Calculated properties

r2SCAN+rVV10 run on Fr₂LiBiBr₆ (Fm-3m) finished: atomic volume = 34.4 Å³/atom